{"compound": "ordered Cd₀.₂₅Hg₀.₇₅S", "space_group": "Cm, #8", "method": "GGA-PBEsol", "E_f [eV per atom]": -0.28}